Simulation summary

Within r²SCAN + Landauer transport, Mo-decorated Σ27 (115)[1-10] STGB in face-centered cubic Cu (occupying Cu lattice sites, 1.0 solutes per nm²) (remark: this method missed its lab check on pure metals' clean boundaries; may depend on the cell's size; what a magnetic solute adds depends strongly on the functional; the functionals differ on the solute's moment; may not be converged; the boundary changed form in its last relaxation) is found to have a specific resistance of one spin channel alone (spin up) of 0.737 fΩ m² and a specific resistance of one spin channel alone (spin down) of 0.724 fΩ m². Within r²SCAN + Landauer transport, cobalt at the symmetric [-111] tilt boundary Σ7 (321) of fcc iridium (occupying Ir lattice sites, 1.21 solutes per nm²) (remark: this method missed its lab check on pure metals' clean boundaries; what a magnetic solute adds depends strongly on the functional; may not be converged) is found to have a specific resistance of one spin channel alone (spin up) of 1.62 fΩ m² and a specific resistance of one spin channel alone (spin down) of 1.59 fΩ m².